Computed values

| Compound | Space group | Case | Functional | Remark | Theoretical Eg^dir [eV] |
|---|---|---|---|---|---|
| HfSi3C4 | P-4m2, No. 115 | - | M08-SO | - | 4.235 |
| In2BN2P | Imm2, No. 44 | - | HSE | - | 0.803 |
| CsIrSe2 | P6_3/mmc, No. 194 | on the lattice of CsIrS2 | HSE | - | 2.042 |
| CuZnAlSe3 | Cm, No. 8 | - | HSE | - | 1.762 |
| SrCaSb | I4/mmm, No. 139 | at 4 GPa | r²SCAN+rVV10 | doubtful: the gap is so narrow that the bands may be crossed or inverted | 0.187 |
| ScIn2AlN4 | R-3m, No. 166 | at 8 GPa | HSE | - | 3.221 |
| LaPdSb | F-43m | - | HSE | - | 1.358 |
| SbBr3 | P-1 | at 2 GPa | TPSSh | - | 2.606 |